Computed values

- AsBGaN in P3m1: MACE-MPA-0 (machine-learned potential) volume per atom 13.2 Å3/atom
- Mo2ReS8W in P3m1, (0001) biaxial strain, ε = +0.5%: PBE+D3(BJ) volume per atom 17.3 Å3/atom
- MoSe3Te5W3 in Pm, +1.6% strain applied along the [010] axis: LDA volume per atom 23.0 Å3/atom
- AlAs2Bi2Ga2In in Pm: HSEsol (remark: doubtful: the step to a band edge, which was taken from another method's bands, may not hold here) calculated VBM–CBM gap 0.00 eV